DFT results

We ran r2SCAN on HSE06 geometries on interstitial Ta in α-Al2O3 (space group R-3c) (charge 0, spin 1/2, about C1 symmetry, nucleus: O with 3 Al at 1.83 to 1.93 Å and 1 Ta at 2.16 Å, 2.16 Å from the atom with the most spin) (remark: in a test radical the isotropic part was over 25% off the all-electron value) and found that its ¹⁷O isotropic hyperfine coupling constant is -7.05 MHz and its anisotropic ¹⁷O hyperfine coupling constant b (A∥ = a + 2b) is -4.45 MHz.